Within DFT (LDA), Sn-alloyed polar Pca2₁ HfO2 with Sn on 6.25% of cation sites ((001) thin film, in-plane biaxial strain +2%, one Hf30Sn2O64 quasirandom supercell, homogeneous ferroelectric switching along the polar/spacer layer-exchange path) (remark: not checked against measurements) is found to have a polarisation switching barrier of 18.3 meV per formula unit, a total energy change on polarization reversal with the dopant configuration frozen of 0.0 meV per formula unit and a switched charge density along c divided by two (P_s) of 48.3 μC cm⁻².